DFT results

MgCp2 adsorbed on amorphous Al2O3 with 7.2 OH per nm², molecular adsorption, coverage 0.90 nm⁻² by r2SCAN+rVV10 (remark: partly dissociated, with a bond stretched by over 18%; one small patch, and a learned potential made the glass; the surface is metastable, as it has a lower form; a bond of the surface opens) => shortest interfacial Mg-O bond, adsorbate Mg to substrate O 2.03 Å, shortest interfacial C-Al bond, adsorbate C to substrate Al 2.08 Å, largest change in Mg–C bond distance upon adsorption 2.138 Å, largest change in C–C bond distance upon adsorption -0.040 Å, largest change in C–H bond distance upon adsorption 0.010 Å